Calculated properties

Compound & Symmetry & Functional & Result \\
\hline
PbSc2SnO6 & R3 & MACE-MPA-0+D3(BJ) (machine-learned potential) & lowest optical phonon at the zone centre (negative if imaginary) 86.34 cm⁻¹ \\
MnSnNi10 & C2/m & DFT (r2SCAN) & density 9.190 g/cm³; mean distance to the nearest neighbour 2.474 Å; lattice constant a 7.189 Å; lattice constant b 7.149 Å; lattice constant c 5.642 Å; β of the conventional cell 108.6 ° \\